DFT results

Si(111), with one Cl on each top Si atom, etch step (*Si)2SiCl2 + F2(g) → (*Si)SiCl2F + *SiF (F2 breaking the Si-Si back bond; once the site has reacted with 1 Cl2), 1.15 nm² cell by rev-vdW-DF2//r²SCAN+rVV10 (remark: r2SCAN+rVV10 missed its lab check on barriers; a lower path may exist; a structure isn't fully relaxed; an adsorbed atom starts beneath the surface; includes the strain of a crowded layer; other bonds change too) => reverse barrier 7.48 eV
gas-phase reaction Hf(OtBu)4 → Hf(OH)(OtBu)3 + Me2C=CH2 by transition-state theory on PBE0-D3(BJ) (remark: not checked against measurements) => log10 of the high-pressure rate constant in s⁻¹ (200 °C) -15.2, log10 of the high-pressure rate constant in s⁻¹ (300 °C) -10.4, log10 of the high-pressure rate constant in s⁻¹ (400 °C) -6.9
gaseous SO2H2⁻, doublet, anion of: dihydridodioxosulfur by ωB97X-D3(BJ) (remark: the ion is at best metastable) => zero-point energy 0.567 eV, lowest harmonic wavenumber 432 cm-1, highest harmonic wavenumber 1614 cm-1
dissociation of an isolated GeH2F2 molecule into GeHF2 and H⁻ upon capture of a free electron by r²SCAN-D4//ωB97X-D3(BJ) (remark: not checked against measurements) => thermochemical threshold energy at 0 K 2.71 eV
amorphous SiO2 with 2.1 OSiMe3 and 2.1 OH per nm², surface Si atom (bonded to 4 O; 3.9 Å below the surface's top heavy atom) by r²SCAN on r²SCAN+rVV10 geometries (remark: one small patch, and a learned potential made the glass; the surface is metastable, as it has a lower form) => Bader charge of Si (ground state) 3.22 e, Bader charge of Si (with the core hole, counting its charge) 3.48 e
interstitial Cl in amorphous InGaZnO4 of low density (5.24 g/cm³), charge -1, as a chloride ion, with Cl bonded to Zn at 2.47 Å, In at 2.64 Å, In at 2.71 Å by r2SCAN (remark: a learned potential made the glass) => highest harmonic wavenumber of the defect's atoms, with the host held 248 cm-1, Bader charge of that Cl -0.67 e
Si(001)-(2×1):H with a single Ge atom directly beneath the reaction site, reaction H* + H* → H2(g) (recombinative desorption) at the two atoms of one dimer (Si-H and Si-H), surface cell area 2.36 nm² by r²SCAN+rVV10 (remark: not checked against measurements) => reaction energy (to the separated products) 2.21 eV, reaction energy (to the adsorbed products, before desorption) 2.17 eV, desorption energy of the gaseous product 0.04 eV
CH3C adlayer/TiSi(210) (Si-terminated, b < c < a), 0.97 nm² surface supercell by rev-vdW-DF2 => work function (7.2 per nm²) 3.65 eV, mean Bader charge per adsorbate (7.2 per nm²) -1.37 e, work function (8.2 per nm²) 3.29 eV, mean Bader charge per adsorbate (8.2 per nm²) -1.61 e
an isolated pair of neutral S and W atoms, lowest electronic state found, relative to the separate atoms by scalar-relativistic PBE0 (remark: not checked against measurements; lacks spin-orbit coupling, which matters here) => interaction energy (1.5 Å apart) 8.475 eV, interaction energy (1.6 Å apart) 2.881 eV, interaction energy (1.8 Å apart) -2.741 eV, interaction energy (2 Å apart) -4.296 eV
Al2O3, recoiling O atom, corundum structure, bonded to 4 Al, 190-atom cell at 0 K, kicked about 3° off [0001], 49° from pointing at a bonded neighbour, on a line that passes 0.3 Å from the O atom 4.3 Å ahead, one trajectory after a recoil of 35.7 eV by r²SCAN molecular dynamics => number of vacant Al sites left 0.00, number of vacant O sites left 1, number of atoms left out of place (interstitial, shifted or on another element's site) 2, number of atoms that took a like atom's site 0.00, final distance of the struck atom from its site 3.9 Å
CoSi2 (space group Fm-3m), Cu in an interstitial position by r2SCAN (remark: not checked against measurements; a lower, disordered structure isn't counted; it pushes an atom of Co off its site) => solution energy (against bulk Cu) 0.60 eV
the reaction BCl3* → BCl2* + Cl* on Mo(110) by rev-vdW-DF2 (remark: not checked against measurements) => reaction energy (each species adsorbed separately) -0.98 eV
one O2 molecule on free-standing monolayer 1H-WSe2 with two Se vacancies, one in each face and as close as they can be by HSE06-D3(BJ) on r²SCAN+rVV10 geometries (remark: r2SCAN+rVV10 missed its lab check on the few such cases measured; the molecule can also react with the sheet) => adsorption energy (in its physisorption well, negative if bound) -0.159 eV
amorphous InGaZnO_x (In/Ga/Zn molar ratio 3/1/1), In atom (with a share of the trapped electrons; neighbours O at 2.15, 2.21, 2.27 and 2.28 Å; nearest metal In at 2.80 Å; 1.74 Å from the defect) at an O vacancy (charge 0; the missing O was bonded to 3 In; nearest metals In at 1.7 Å, In at 2.0 Å, In at 2.6 Å, Zn at 3.3 Å and In at 3.6 Å) by r2SCAN (remark: a learned potential made the glass) => gain of s electrons in the atom's sphere (relative to the same atom without the defect) 0.10
Ru (space group Fm-3m), Se on Ru's site at the coherent twin boundary on (111) by RPBE on r²SCAN geometries (remark: not checked against measurements; the reference site may not be converged) => segregation energy (on the site nearest the fault plane, negative if bound) 0.286 eV, segregation energy (on the lowest site near the fault, negative if bound) -0.011 eV
neutral Zn atom interacting with a neutral Lu atom in vacuum, best candidate found for the electronic ground state by scalar-relativistic r²SCAN => highest occupied orbital energy (1.4 Å apart) -3.93 eV, highest occupied orbital energy (1.5 Å apart) -3.95 eV, highest occupied orbital energy (1.6 Å apart) -3.96 eV, highest occupied orbital energy (1.8 Å apart) -4.00 eV, highest occupied orbital energy (2 Å apart) -3.68 eV, highest occupied orbital energy (2.2 Å apart) -3.92 eV